{"formula": "W(NtBu)2(NMe2)2 adsorbed on a free monolayer of MoS2", "case": "molecular adsorption, coverage 0.72 nm⁻²", "xc": "ωB97M-V//r2SCAN+rVV10", "remark": "not checked against measurements", "E_slab+ads − E_slab − E_ads,free [eV]": -1.03}